First-principles data

[r²SCAN] BaSeS in P4/mbm: density ρ = 4.62 g cm⁻³, energy of cohesion = 4.12 eV/atom
[r²SCAN] CoMnO(AsO4) in C2/c, no. 15: formation enthalpy = -1.5 eV/atom
[r²SCAN] intermetallic Ca2MgSn in Fm-3m, no. 225: formation enthalpy = -0.5 eV/atom
[r²SCAN] intermetallic Ta4Co3 in P6/mmm, no. 191: formation enthalpy = -0.1 eV/atom